Calculated properties

* trigonal Mg1 S4 Zn3 (P3m1, #156), +1.5% (0001) biaxial strain: PET-OMat-S (machine-learned potential) lowest q = 0 optical phonon frequency ν_opt (minus sign if imaginary) 54.06 cm^-1